{"compound": "sodium silver cadmium selenide (NaAgCdSe2)", "space_group": "P3m1, No. 156", "method": "r2SCAN+rVV10", "average electron effective mass [m_e]": 0.12}